Compound	Symmetry	Method	Remark	Result
Hf2Ti3BN4	C2/m	DFT-r2SCAN	-	density 8.73 g/cm³; energy above competing phases 87 meV/atom; cohesive energy 6.88 eV/atom; states at Fermi level 0.30 per eV per atom
film of CdSe(10-10) [P63mc] on Ba2ZnN2(001) [I4/mmm], lattice match 2	-	r2SCAN+rVV10	-	work of separation 0.982 J/m²; shortest distance across 2.14 Å; interface dipole 2.62 eV
La2SiO5(10-1) [P21/c] deposited on Lu2SiO5(11-1) [C2/c]	-	r2SCAN+rVV10 with HSE06 band edges	-	valence offset (film less substrate) -0.136 eV; conduction offset (film less substrate) -0.410 eV
BiS2(10-1) [C2/m] deposited on Si(111) [Fd-3m]	-	r2SCAN+rVV10 with HSE06 band edges	-	valence offset (film less substrate) -0.632 eV; conduction offset (film less substrate) -0.322 eV
film of RbNdS2(10-11) [R-3m] on AlP(110) [F-43m]	-	r2SCAN+rVV10	-	work of separation 0.482 J/m²; shortest distance across 2.28 Å; interface dipole -1.63 eV
film of La2O2Se(0001) [P-3m1] on CaO(100) [Fm-3m]	-	r2SCAN+rVV10	-	work of separation 0.900 J/m²; shortest distance across 2.36 Å; interface dipole 0.652 eV
film of PbSe(100) [Fm-3m] on BAs(110) [F-43m], lattice match 2	-	r2SCAN+rVV10	-	work of separation 0.458 J/m²; shortest distance across 2.10 Å; interface dipole -0.756 eV
HgCdTe2(001) [P-4m2] [zincblende (100)] deposited on BaSnO3(100) [Pm-3m]	-	r2SCAN+rVV10 with HSE06 band edges	-	valence offset (film less substrate) 2.18 eV; conduction offset (film less substrate) 0.0234 eV
film of MnGa(001) [P4/mmm] on Al4C3(0001) [R-3m]	-	r2SCAN+rVV10	this method failed a lab check: work of separation	work of separation 2.06 J/m²
film of Se(10-10) [P3121] on CaF2(110) [Fm-3m], lattice match 2	-	r2SCAN+rVV10	-	work of separation 0.262 J/m²; shortest distance across 2.84 Å; interface dipole 0.0706 eV
P-3m1 Ta2C(0001) on F-43m CdTe(110)	-	r2SCAN+rVV10 with HSE06 band edges	this method failed a lab check: a barrier's change between two metals on one substrate	electron barrier -0.0597 eV; hole barrier 1.35 eV
Pm-3m Sr3BiN(100) on Cmce Bi2TeO6(010)	-	r2SCAN+rVV10 with HSE06 band edges	-	valence offset (film less substrate) 2.59 eV; conduction offset (film less substrate) 0.347 eV
MoSSe on MoSi2N4	-	r2SCAN+rVV10	-	binding energy 19.0 meV/Å²; spacing 3.38 Å; interface dipole 0.140 eV
InGaN2(110) [Pmc21] [wurtzite (10-10)] deposited on Cu2CdSiSe4(110) [Pmn21]	-	r2SCAN+rVV10 with HSE06 band edges	-	valence offset (film less substrate) -0.361 eV; conduction offset (film less substrate) -0.340 eV
Cmce BaSiN2(010) on Pmc21 AlGaN2(100) [wurtzite (11-20)]	-	r2SCAN+rVV10	-	work of separation 0.615 J/m²; shortest distance across 2.24 Å; interface dipole -2.90 eV
film of Sn(100) [I41/amd] on V8N(110) [P42/mnm], lattice match 2	-	r2SCAN+rVV10	-	work of separation 3.24 J/m²; shortest distance across 2.78 Å; contact potential 0.0772 eV
film of PtGe2(010) [Pnnm] on CoGe2(110) [Cmce]	-	r2SCAN+rVV10	-	shortest distance across 2.32 Å; contact potential 0.119 eV
Pm-3m BaSnO3(100) on R-3m LaCuO2(01-12)	-	r2SCAN+rVV10 with HSE06 band edges	-	valence offset (film less substrate) -1.19 eV; conduction offset (film less substrate) -2.42 eV
Ba4Ta2O9(10-10) [P63/m] deposited on Cu3TaTe4(110) [P-43m]	-	r2SCAN+rVV10 with HSE06 band edges	-	valence offset (film less substrate) -1.61 eV; conduction offset (film less substrate) 2.36 eV
amorphous SiO2/HfO2 with an oxide layer of 75% Na and 25% Zr	-	DFT-r2SCAN	a learned potential made the glass	threshold shift -1.35 V; added thickness 1.90 Å; energy per cation from its crystalline oxide -0.900 eV
amorphous Ga0.6Si0.4O1.03N0.44 on GaN	-	r2SCAN with hybrid band edges	a learned potential made the glass; this method failed a lab check: barrier for electrons	electron barrier 1.55 eV
R-3c Al2O3(0001) on F-43m ZnTe(110)	-	r2SCAN+rVV10 with HSE06 band edges	-	valence offset (film less substrate) -3.17 eV; conduction offset (film less substrate) 2.99 eV
Fe5Ir3	P4/mmm	DFT-r2SCAN	-	bulk modulus 230 GPa
pyroxene-type BiGaO3	-	HSE06 with spin-orbit coupling where it matters, over all directions	-	mean electron mass 0.40 electron masses
Y2C3(110) [I-43d] contact on PbTe(110) [Fm-3m]	-	r2SCAN+rVV10 with HSE06 band edges	this method failed a lab check: a barrier's change between two metals on one substrate	hole barrier 0.810 eV
V3B2(100) [P4/mbm] contact on InSe(0001) [P-6m2]	-	r2SCAN+rVV10 with HSE06 band edges	this method failed a lab check: a barrier's change between two metals on one substrate	electron barrier 0.642 eV; hole barrier 0.459 eV
film of Pt3Te4(0001) [R-3m] on NaLuS2(0001) [R-3m]	-	r2SCAN+rVV10	-	shortest distance across 3.24 Å; interface dipole 1.58 eV
P-6m2 MoP(10-11) on I4/mcm TlSe(211)	-	r2SCAN+rVV10 with HSE06 band edges	this method failed a lab check: a barrier's change between two metals on one substrate	electron barrier 0.479 eV; hole barrier 0.0440 eV
P4/mmm NbIr(101) on Fm-3m La(111)	-	r2SCAN+rVV10	-	work of separation 3.17 J/m²; shortest distance across 2.64 Å; contact potential 1.02 eV
LaInO3(100) [Pnma] deposited on CuInSe2(110) [I-42d]	-	r2SCAN+rVV10 with HSE06 band edges	-	valence offset (film less substrate) -2.33 eV; conduction offset (film less substrate) 1.28 eV
Fm-3m Na2O(110) on Pnma CaTiO3(001)	-	r2SCAN+rVV10	-	work of separation 1.47 J/m²; shortest distance across 1.95 Å; interface dipole -2.78 eV
film of AlSb(110) [F-43m] on CaCd2Sb2(10-11) [P-3m1]	-	r2SCAN+rVV10	-	work of separation 0.423 J/m²; shortest distance across 2.58 Å; interface dipole 0.821 eV